DFT results

DD-PBE0 on HSE06 geometries gives Mn at the Ga position neighboring Cd at the Ga position (Mn_Ga–Cd_Ga) in hexagonal GaN (charge +1, spin 1, about Cs symmetry, nucleus: Cd with 4 N at 2.15 to 2.28 Å, part of the defect, 3.24 Å from the atom with the most spin) (remark: the isotropic part lacks core polarization) a Fermi contact coupling constant of ¹¹¹Cd of -24.8 MHz and a b(¹¹¹Cd) [A∥ = a + 2b] of -1.73 MHz.